Simulation summary

- CaIn5Bi2 [Pbam, orthorhombic]: r2SCAN+rVV10 number of electrons in occupied 5s states per In atom 1.4, occupied In 5s band centre relative to EF -4.69 eV, number of electrons in occupied 5p states per In atom 1.8, number of electrons in occupied 6s states per Bi atom 1.8, occupied Bi 6s band centre relative to EF -10.76 eV, number of electrons in occupied 6p states per Bi atom 3.3
- B2 PdAl [Pm-3m]: r2SCAN number of electrons in occupied 4d states per Pd atom 9.4, occupied Pd 4d band centre relative to EF -4.14 eV, number of electrons in occupied 3p states per Al atom 2.2, occupied Al 3p band centre relative to EF -4.34 eV
- La6NiIr2Pt [R3, rhombohedral]: r2SCAN number of electrons in occupied 5d states per Ir atom 8.0, occupied Ir 5d band centre relative to EF -2.71 eV, number of electrons in occupied 5d states per Pt atom 8.9, occupied Pt 5d band centre relative to EF -3.77 eV
- CsAlGeO4 [Imm2]: r2SCAN number of electrons in occupied 5p states per Cs atom 5.9, cesium 5p band centre (filled states only, valence band top at zero) -6.16 eV, number of electrons in occupied 3p states per Al atom 0.7, aluminum 3p band centre (filled states only, valence band top at zero) -2.97 eV, number of electrons in occupied 4s states per Ge atom 0.5, germanium 4s band centre (filled states only, valence band top at zero) -7.28 eV
- TaV2Sb [P42/mmc, tetragonal]: r2SCAN number of electrons in occupied 5d states per Ta atom 4.3, occupied Ta 5d band centre relative to EF -2.38 eV, number of electrons in occupied 3d states per V atom 4.0, occupied V 3d band centre relative to EF -1.36 eV, number of electrons in occupied 5s states per Sb atom 1.4, occupied Sb 5s band centre relative to EF -10.98 eV
- K3Na3Nb8O15(PO4)5 [R32, rhombohedral]: r2SCAN number of electrons in occupied 2p states per O atom 4.9, oxygen 2p band centre (filled states only, valence band top at zero) -5.42 eV
- C20H40CuN6O8 [P-1]: r2SCAN+rVV10 number of electrons in occupied 2p states per C atom 2.7, carbon 2p band centre (filled states only, valence band top at zero) -5.89 eV, number of electrons in occupied 2p states per O atom 4.9, oxygen 2p band centre (filled states only, valence band top at zero) -4.20 eV
- Fr2KMnF6 [I4/mmm, tetragonal]: r2SCAN+U number of electrons in occupied 3p states per K atom 6.0, potassium 3p band centre (filled states only, valence band top at zero) -11.95 eV, number of electrons in occupied 3d states per Mn atom 4.8, manganese 3d band centre (filled states only, valence band top at zero) -3.73 eV, number of electrons in occupied 2p states per F atom 5.7, fluorine 2p band centre (filled states only, valence band top at zero) -3.38 eV
- Cs2YAgAt6 [Fm-3m, cubic]: r2SCAN+rVV10 number of electrons in occupied 5p states per Cs atom 6.0, cesium 5p band centre (filled states only, valence band top at zero) -8.00 eV, number of electrons in occupied 4d states per Y atom 1.8, yttrium 4d band centre (filled states only, valence band top at zero) -2.12 eV, number of electrons in occupied 4d states per Ag atom 9.9, silver 4d band centre (filled states only, valence band top at zero) -3.08 eV
- Ba2FeO4 [Pnma]: r2SCAN+U number of electrons in occupied 5p states per Ba atom 5.9, barium 5p band centre (filled states only, valence band top at zero) -11.17 eV, number of electrons in occupied 3d states per Fe atom 5.8, iron 3d band centre (filled states only, valence band top at zero) -4.78 eV, number of electrons in occupied 2p states per O atom 5.2, oxygen 2p band centre (filled states only, valence band top at zero) -2.16 eV
- YMgSi [P-62m, hexagonal]: r2SCAN number of electrons in occupied 4d states per Y atom 2.3, occupied Y 4d band centre relative to EF -2.23 eV, number of electrons in occupied 3p states per Si atom 3.6, occupied Si 3p band centre relative to EF -2.68 eV
- La3Pt2Ga9 [Immm]: r2SCAN number of electrons in occupied 4s states per Ga atom 1.0, occupied Ga 4s band centre relative to EF -6.57 eV, number of electrons in occupied 4p states per Ga atom 2.0, occupied Ga 4p band centre relative to EF -3.22 eV